Computed values

In2ScGaAl4O12 (P1, No. 1) by DFT (r2SCAN) => mixing enthalpy with respect to Cm InGaAl2O6 and Cm InScAl2O6 13.09 meV/atom